Measurements on AlNi2Nb (Heusler, Fm-3m) find a Debye temperature of 280 K. PET-OMat-S (machine-learned potential) predicts that AlNi₂Nb (P6₃/mmc) has a stiffness matrix element C44 of 73.48 GPa, a νH of 0.293, a longitudinal acoustic velocity (polycrystalline average) of 6.291 km s⁻¹, a shear sound speed (polycrystalline) of 3.401 km s⁻¹ and an elastic Debye temperature θD of 472.5 K. r2SCAN meta-GGA gives Zr substituting for Ca (Zr_Ca) in CaSr₅ (Pmmn) (1 out of 4) (remark: doubtful: the moment doesn't fit the electron count, so bands are partly filled on this k-mesh) a calculated energy separation between the highest filled and lowest empty states of 0.000 eV. DFT (PBEsol) gives a neutral Pd-on-Ti antisite in TiPdNi4 (F-43m) (24-atom cell) an electronic density of states near the Fermi level (within about 0.4 eV) of 1.198 states/eV per atom. BEEF-vdW gives the (001) surface plane of Ga₅Zn₂Ag₄ (C2/m) (film thickness 6.3 Å) a calculated Eg of 0.0 eV.